Simulation summary

SiC$_{2}$N$_{4}$ [Pn-3m, no. 224], (111)-plane biaxial strain: +1.2% by evGW@r2SCAN (remark: doubtful: the step to a band edge, which was taken from another method's bands, may not hold here) -> calculated bandgap 7.12 eV
3R-MoSe$_{2}$, uniaxial [0001] strain of +2% by HSE06+D3 -> electron effective mass m* 0.55 m₀; vs experimental value: MoSe2 (P63/mmc): electron mass 0.8 m_e (monolayer)
Cd$_{6}$Au [R-3, no. 148] by HSE12s -> calculated bandgap 0.00 eV
Ni8In [I4/mmm], spins ferromagnetic by DFT (PBEsol) -> cell volume per atom 11.3 Å³/atom
Co$_{4}$V$_{2}$Si$_{3}$Ge [Amm2, no. 38] by HSE06 hybrid DFT -> electronic DOS in a window of about ±0.2 eV centered on the Fermi energy 0.168 states/eV per atom, spin polarization near E$_{F}$ -78.32 %, maximum site-projected spin moment 2.331 Bohr magnetons
MgSiAsP [P1, no. 1], P1 configuration, 58% heteroatomic pairs by r2SCAN meta-GGA -> cell volume per atom 22.0 Å³/atom
CoMnVS$_{4}$ [Cm, no. 8], parallel spin alignment by HSEsol -> maximum site-projected spin moment 3.118 Bohr magnetons
BaSr2Sc2O6 [I4/mmm] by HSE06 hybrid DFT -> ΔH$_{f}$ -3.16 eV atom⁻¹